Computed values

Formula, Method, Remark, Hopping diffusion barrier E_hop along the lowest-barrier direction [eV]
single cobalt adatom on the (100) surface of copper with quarter-monolayer oxygen coverage, RPBE, not checked against measurements; the search for paths was incomplete; the added element's arrangement is assumed, 1.351
a single Co adatom on Ru(0001) with Ir in a quarter of its top layer, r2SCAN+rVV10, not checked against measurements; the added element's arrangement is assumed, 0.200
single Co adatom on Ge-substituted Ta(110) (Ge in 1/4 of the top layer), PBEsol, "not checked against measurements; the adatom is metastable, as it's lower once it enters or rearranges the surface; it may sink or react before it hops; probably depends on the cell's size; the clean slab's structure differs between functionals; the added element's arrangement is assumed", 1.000
"a single Ti adatom on Si(111), with one F on each top Si atom", PBEsol, "the same calculation in r2SCAN+rVV10 missed its lab check on barriers; the adatom is metastable, as it's lower once it enters or rearranges the surface; it may sink or react before it hops; an idealized termination", 0.549